r2SCAN run on rhombohedral BaCa2Pt9 (space group No. 166) finished: resistivity times mean free path along worst axis = 45.8 ×10⁻¹⁶ Ω m²
r2SCAN run on tetragonal Mg2Ni2AuZn5 (space group No. 127) finished: resistivity times mean free path along worst axis = 12.7 ×10⁻¹⁶ Ω m²
r2SCAN run on La2Zn4AlGe3 (space group P-4m2) finished: resistivity times mean free path along worst axis = 35.1 ×10⁻¹⁶ Ω m²
r2SCAN run on orthorhombic HfPd5 (space group No. 65) finished: resistivity times mean free path along worst axis = 21.1 ×10⁻¹⁶ Ω m²
r2SCAN run on tetragonal WPt2Cu (space group No. 123) finished: resistivity times mean free path along worst axis = 11.3 ×10⁻¹⁶ Ω m²
r2SCAN run on orthorhombic ScCuSi2 (space group No. 63) finished: resistivity times mean free path along worst axis = 28.5 ×10⁻¹⁶ Ω m²
r2SCAN run on orthorhombic Sr6CuAu2 (space group No. 58) finished: resistivity times mean free path along worst axis = 52.3 ×10⁻¹⁶ Ω m²
r2SCAN run on hexagonal Ca3Ag3SiP2 (space group No. 189) finished: resistivity times mean free path along worst axis = 52.5 ×10⁻¹⁶ Ω m²